Simulation summary

the complexation of aqueous Si(C2HO4)(OH)3(H2O) by C2H2O4 to form Si(C2O4)2(H2O)2 plus 2 H2O (ligand, in any protonation state: oxalate) was studied in r²SCAN-D4/SMD//B3LYP-D4 with no outer waters (remark: not checked against measurements, and ωB97M-V/SMD's mean absolute error on binding constants is 8.1 log units), where its base-10 logarithm of the equilibrium constant at 25 °C equals -0.3.

the aqueous equilibrium [Ti(OH)4(H2O)2] + H4SiO4 ⇌ [Ti(H3SiO4)(OH)3(H2O)2] + H2O (ligand, in any protonation state: silicate) was studied in PBE0-D3(BJ)/SMD//B3LYP-D4 with no outer waters (remark: not checked against measurements, and ωB97M-V/SMD's mean absolute error on binding constants is 8.1 log units), where its base-10 logarithm of the equilibrium constant at 25 °C equals 4.2.

Within ωB97M-V/SMD//B3LYP-D4 with 12 explicit outer waters, the aqueous equilibrium [As(OH)3] + C3H4O4 ⇌ [As(C3H3O4)(OH)2] + H2O (ligand, in any protonation state: malonate) (remark: not checked against measurements, and ωB97M-V/SMD's mean absolute error on binding constants is 1.8 log units; a structure keeps a stray imaginary mode) is found to have a base-10 logarithm of the equilibrium constant at 25 °C of -1.6 and a ΔrG⦵(25 °C) of 8.9 kJ/mol.

Within ωB97M-V/C-PCM//B3LYP-D4 with no outer waters, [Ge(H2PO4)(OH)3(H2O)](aq) + H3PO4(aq) = [Ge(H2PO4)2(OH)2(H2O)](aq) + H2O (ligand, in any protonation state: phosphate) (remark: not checked against measurements, and ωB97M-V/SMD's mean absolute error on binding constants is 8.1 log units) is found to have a base-10 logarithm of the equilibrium constant at 25 °C of 1.0.

the aqueous equilibrium [Ti(OH)4(H2O)2] + H2PO2⁻ + H⁺ ⇌ [Ti(H2PO2)(OH)3(H2O)2] + H2O (ligand, in any protonation state: hypophosphite) was studied in DLPNO-CCSD(T)/CBS//B3LYP-D4 plus ωB97M-V/SMD solvation with no outer waters and a literature proton hydration energy (remark: not checked against measurements, and ωB97M-V/SMD's mean absolute error on binding constants is 8.1 log units), where its base-10 logarithm of the equilibrium constant at 25 °C equals 12.8.

[ReO2F2(OH)(H2O)](aq) + HF(aq) = [ReO2F3(H2O)](aq) + H2O was studied in ωB97M-V/C-PCM//B3LYP-D4 with no outer waters (remark: not checked against measurements, and ωB97M-V/SMD's mean absolute error on binding constants is 8.1 log units), where its base-10 logarithm of the equilibrium constant at 25 °C equals 0.0.

[NbO(O2)(OH)(H2O)3](aq) + H2O2(aq) = [Nb(O2)2(OH)(H2O)3](aq) + H2O (ligand, in any protonation state: peroxide) was studied in ωB97M-V/SMD//B3LYP-D4 with 12 explicit outer waters (remark: not checked against measurements, and ωB97M-V/SMD's mean absolute error on binding constants is 1.8 log units), where its base-10 logarithm of the equilibrium constant at 25 °C equals 5.2 and its ΔrG⦵(25 °C) equals -29.4 kJ/mol.

H4SiO4 binding to [Zr(OH)2(H2O)6]²⁺ in water (giving [Zr(H3SiO4)(OH)(H2O)6]²⁺ + H2O) (ligand, in any protonation state: silicate) was studied in LC-ωPBE-D3(BJ)/SMD//B3LYP-D4 with no outer waters (remark: not checked against measurements, and ωB97M-V/SMD's mean absolute error on binding constants is 8.1 log units), where its base-10 logarithm of the equilibrium constant at 25 °C equals 2.8.

Within r²SCAN-D4/SMD//B3LYP-D4 with no outer waters, the complexation of aqueous Ti(OH)4(H2O)2 by C7H5NO4 to form TiO(C7H3NO4)(H2O)3 plus 2 H2O (ligand, in any protonation state: dipicolinate) (remark: not checked against measurements, and ωB97M-V/SMD's mean absolute error on binding constants is 8.1 log units) is found to have a base-10 logarithm of the equilibrium constant at 25 °C of 14.1.

[B(OH)3](aq) + HF(aq) = [BF(OH)2](aq) + H2O was studied in r²SCAN-D4/SMD//B3LYP-D4 with no outer waters (remark: not checked against measurements, and ωB97M-V/SMD's mean absolute error on binding constants is 8.1 log units), where its base-10 logarithm of the equilibrium constant at 25 °C equals 2.9.

Within ωB97M-V/SMD//B3LYP-D4 with 12 explicit outer waters, the complexation of aqueous Ti(OH)4(H2O)2 by NH2OH to form Ti(NH2O)(OH)3(H2O) plus 2 H2O (ligand, in any protonation state: hydroxylamine) (remark: not checked against measurements, and ωB97M-V/SMD's mean absolute error on binding constants is 1.8 log units) is found to have a base-10 logarithm of the equilibrium constant at 25 °C of 5.9 and a ΔrG⦵(25 °C) of -33.7 kJ/mol.

Within DLPNO-CCSD(T)/CBS//B3LYP-D4 plus ωB97M-V/SMD solvation with no outer waters and a literature proton hydration energy, aqueous-phase ligand substitution ([NbO(OH)4(H2O)]⁻ + Cl⁻ + H⁺ ⇄ [NbOCl(OH)3(H2O)]⁻ + H2O) (remark: not checked against measurements, and ωB97M-V/SMD's mean absolute error on binding constants is 8.1 log units) is found to have a base-10 logarithm of the equilibrium constant at 25 °C of 13.3.

the aqueous equilibrium [Ge(OH)5]⁻ + H4SiO4 ⇌ [Ge(H3SiO4)(OH)4]⁻ + H2O (ligand, in any protonation state: silicate) was studied in r²SCAN-D4/SMD//B3LYP-D4 with 12 explicit outer waters (remark: not checked against measurements, and ωB97M-V/SMD's mean absolute error on binding constants is 1.8 log units), where its base-10 logarithm of the equilibrium constant at 25 °C equals 0.1.

Within r²SCAN-D4/SMD//B3LYP-D4 with 12 explicit outer waters, the reaction [VO2(H2O)4]⁺ + C6H8O7 ⇌ [VO(C6H7O7)(OH)(H2O)]⁺ + 3 H2O in water (ligand, in any protonation state: citrate) (remark: not checked against measurements, and ωB97M-V/SMD's mean absolute error on binding constants is 1.8 log units) is found to have a base-10 logarithm of the equilibrium constant at 25 °C of 3.3.

Within ωB97M-V/SMD//B3LYP-D4 with no outer waters and a literature proton hydration energy, the reaction [HfCl2(OH)4]²⁻ + Cl⁻ + H⁺ ⇌ [HfCl3(OH)3]²⁻ + H2O in aqueous solution (remark: not checked against measurements, and ωB97M-V/SMD's mean absolute error on binding constants is 8.1 log units) is found to have a base-10 logarithm of the equilibrium constant at 25 °C of 9.4 and a ΔrG⦵(25 °C) of -53.8 kJ/mol.

Within LC-ωPBE-D3(BJ)/SMD//B3LYP-D4 with no outer waters, the aqueous equilibrium [WOF6]²⁻ + HF ⇌ [WF7(OH)]²⁻ (remark: not checked against measurements, and ωB97M-V/SMD's mean absolute error on binding constants is 8.1 log units) is found to have a base-10 logarithm of the equilibrium constant at 25 °C of -17.0.

the aqueous equilibrium [MoO2(OH)2(H2O)] + C6H6O ⇌ [MoO2(C6H5O)(OH)(H2O)2] (ligand, in any protonation state: phenolate) was studied in ωB97M-V/SMD//B3LYP-D4 with no outer waters (remark: not checked against measurements, and ωB97M-V/SMD's mean absolute error on binding constants is 8.1 log units), where its base-10 logarithm of the equilibrium constant at 25 °C equals -3.1 and its ΔrG⦵(25 °C) equals 17.9 kJ/mol.

Within ωB97M-V/C-PCM//B3LYP-D4 with no outer waters and a literature proton hydration energy, the addition of H⁺ and HSO3⁻ to [Hf(OH)4(H2O)2](aq) with loss of H2O to produce [Hf(SO3)(OH)2(H2O)3](aq) (ligand, in any protonation state: sulfite) (remark: not checked against measurements, and ωB97M-V/SMD's mean absolute error on binding constants is 8.1 log units) is found to have a base-10 logarithm of the equilibrium constant at 25 °C of 9.1.

[Ge(OH)5]⁻ + C2H5NO2 = [Ge(C2H4NO2)(OH)4]⁻ + H2O (aqueous) (ligand, in any protonation state: glycinate) was studied in ωB97M-V/SMD//B3LYP-D4 with 12 explicit outer waters plus a DLPNO-CCSD(T) correction found without them (remark: not checked against measurements, and ωB97M-V/SMD's mean absolute error on binding constants is 1.8 log units), where its base-10 logarithm of the equilibrium constant at 25 °C equals 3.5.

[Hf(OH)4(H2O)2](aq) + NH3(aq) = [Hf(NH3)(OH)4(H2O)](aq) + H2O was studied in r²SCAN-D4/SMD//B3LYP-D4 with no outer waters (remark: not checked against measurements, and ωB97M-V/SMD's mean absolute error on binding constants is 8.1 log units), where its base-10 logarithm of the equilibrium constant at 25 °C equals 2.7.

aqueous-phase ligand substitution ([VO2(OH)2]⁻ + Cl⁻ + H⁺ ⇄ [VO2Cl(OH)]⁻ + H2O) was studied in ωB97M-V/SMD//B3LYP-D4 with 12 explicit outer waters plus a DLPNO-CCSD(T) correction found without them (remark: not checked against measurements, and ωB97M-V/SMD's mean absolute error on binding constants is 1.8 log units; a large T1 diagnostic), where its base-10 logarithm of the equilibrium constant at 25 °C equals 3.8.

the aqueous equilibrium [MoOF2(OH)2]⁻ + HF ⇌ [MoOF3(OH)(H2O)]⁻ was studied in LC-ωPBE-D3(BJ)/SMD//B3LYP-D4 with no outer waters (remark: not checked against measurements, and ωB97M-V/SMD's mean absolute error on binding constants is 8.1 log units), where its base-10 logarithm of the equilibrium constant at 25 °C equals 5.9.

[NbO(OH)4(H2O)]⁻ + HF = [NbOF(OH)3(H2O)]⁻ + H2O (aqueous) was studied in ωB97M-V/SMD//B3LYP-D4 with 12 explicit outer waters (remark: not checked against measurements, and ωB97M-V/SMD's mean absolute error on binding constants is 1.8 log units), where its base-10 logarithm of the equilibrium constant at 25 °C equals 5.7 and its ΔrG⦵(25 °C) equals -32.8 kJ/mol.

Within LC-ωPBE-D3(BJ)/SMD//B3LYP-D4 with no outer waters, [TeO(OH)5]⁻ + H4SiO4 = [TeO(H3SiO4)(OH)4]⁻ + H2O (aqueous) (ligand, in any protonation state: silicate) (remark: not checked against measurements, and ωB97M-V/SMD's mean absolute error on binding constants is 8.1 log units) is found to have a base-10 logarithm of the equilibrium constant at 25 °C of 3.3.

the aqueous ligand exchange reaction [WO2F2(OH)2]²⁻ + HF → [WO2F3(OH)]²⁻ + H2O was studied in PBE0-D3(BJ)/SMD//B3LYP-D4 with no outer waters (remark: not checked against measurements, and ωB97M-V/SMD's mean absolute error on binding constants is 8.1 log units), where its base-10 logarithm of the equilibrium constant at 25 °C equals 8.8.

the aqueous equilibrium [VO(OH)3] + H3PO4 + H2O ⇌ [VO2(H2PO4)(H2O)3] (ligand, in any protonation state: phosphate) was studied in PBE0-D3(BJ)/SMD//B3LYP-D4 with no outer waters (remark: not checked against measurements, and ωB97M-V/SMD's mean absolute error on binding constants is 8.1 log units), where its base-10 logarithm of the equilibrium constant at 25 °C equals -5.4.

Within ωB97M-V/SMD//B3LYP-D4 with 12 explicit outer waters plus a DLPNO-CCSD(T) correction found without them, the aqueous equilibrium [Zr(OH)4(H2O)2] + HSO3⁻ + H⁺ ⇌ [Zr(SO3)(OH)2(H2O)4] (ligand, in any protonation state: sulfite) (remark: not checked against measurements, and ωB97M-V/SMD's mean absolute error on binding constants is 1.8 log units) is found to have a base-10 logarithm of the equilibrium constant at 25 °C of 12.7.

Within PBE0-D3(BJ)/SMD//B3LYP-D4 with 12 explicit outer waters, [Zr(OH)4(H2O)2](aq) + C2H2O4(aq) = [Zr(C2O4)(OH)2(H2O)3](aq) + H2O (ligand, in any protonation state: oxalate) (remark: not checked against measurements, and ωB97M-V/SMD's mean absolute error on binding constants is 1.8 log units) is found to have a base-10 logarithm of the equilibrium constant at 25 °C of 14.1.

Within PBE0-D3(BJ)/SMD//B3LYP-D4 with 12 explicit outer waters, [Sn(OH)4(H2O)2](aq) + C2H4O2(aq) = [Sn(C2H3O2)(OH)3(H2O)2](aq) + H2O (ligand, in any protonation state: acetate) (remark: not checked against measurements, and ωB97M-V/SMD's mean absolute error on binding constants is 1.8 log units) is found to have a base-10 logarithm of the equilibrium constant at 25 °C of 3.5.

the aqueous equilibrium [VOF(OH)2] + HF + H2O ⇌ [VOF2(OH)(H2O)2] was studied in ωB97M-V/SMD//B3LYP-D4 with 12 explicit outer waters (remark: not checked against measurements, and ωB97M-V/SMD's mean absolute error on binding constants is 1.8 log units; a species often fell apart among outer waters; a species may have a lower form), where its base-10 logarithm of the equilibrium constant at 25 °C equals 1.9 and its ΔrG⦵(25 °C) equals -10.7 kJ/mol.

Within r²SCAN-D4/SMD//B3LYP-D4 with no outer waters and a literature proton hydration energy, the aqueous equilibrium [Hf(OH)4(H2O)2] + Cl⁻ + H⁺ ⇌ [HfCl(OH)3(H2O)2] + H2O (remark: not checked against measurements, and ωB97M-V/SMD's mean absolute error on binding constants is 8.1 log units) is found to have a base-10 logarithm of the equilibrium constant at 25 °C of 11.1.

Within PBE0-D3(BJ)/SMD//B3LYP-D4 with 12 explicit outer waters, the aqueous equilibrium [SiO(OH)3]⁻ + C6H8O7 ⇌ [Si(C6H6O7)(OH)3]⁻ + H2O (ligand, in any protonation state: citrate) (remark: not checked against measurements, and ωB97M-V/SMD's mean absolute error on binding constants is 1.8 log units) is found to have a base-10 logarithm of the equilibrium constant at 25 °C of 2.9.